| Crystal | Space group | System | Theory | Volume [Å³ per atom] |
|---|---|---|---|---|
| Ti6W5Al | Immm | -1.5% uniaxial strain along [100] | DFT (PBEsol) | 15.5 |
| CrAu2 | Pnma | - | HSE06 hybrid DFT | 17.2 |